Compound & Symmetry & Case & Method & Remark & Lowest energy barrier for long-range migration of interstitial Cu [eV] \\
\hline
δ-tungstia & - & - & r²SCAN (on a learned potential's structures, which DFT didn't relax again where its forces were small, with any size correction from that potential's own relaxations) & - & 0.63 \\
carborundum & #26 & ion: Cu, by: interstitial, directions: 1 & r²SCAN (on a learned potential's structures, which DFT didn't relax again where its forces were small, with any size correction from that potential's own relaxations) & here with no correction for the supercell's size & 3.49 \\
MgAl2SnN4 & #114 & ion: Cu, by: interstitial, directions: 1 & r²SCAN (on a learned potential's structures, which DFT didn't relax again where its forces were small, with any size correction from that potential's own relaxations) & - & 2.00 \\
Ba3Te2O9 & P63/mmc & ion: Cu, by: interstitial, directions: 1 & r²SCAN (on a learned potential's structures, which DFT didn't relax again where its forces were small, with any size correction from that potential's own relaxations) & here with no correction for the supercell's size & 2.06 \\